| formula | space group | functional | result |
|---|---|---|---|
| MgScPdCu | F-43m | r²SCAN | formation energy per atom -0.5 eV atom⁻¹ |
| tetragonal CuNbAl2 | P4/mmm, tetragonal | PET-OMAD-S (machine-learned potential) | Hill-averaged shear modulus G_H 82.42 GPa; VRH Young's modulus 204.7 GPa; elastic tensor component C11 218.4 GPa; elastic tensor component C12 94.48 GPa; elastic tensor component C13 79.55 GPa; elastic tensor component C33 243.9 GPa |